Computed values

Crystal; Space group; Case; Functional; Defect's formation energy in mid-gap, under the growth that favours it [eV]
ordered Mg0.8Zn0.2Se; R3m, no. 160; P-for-Se substitution; the study of a defect (r2SCAN+rVV10, against HSE06's band edges); 1.48
Nb9VO25; I-4, no. 82; Zr-for-vanadium substitution; the study of a defect (r2SCAN, against HSE06's band edges); 1.96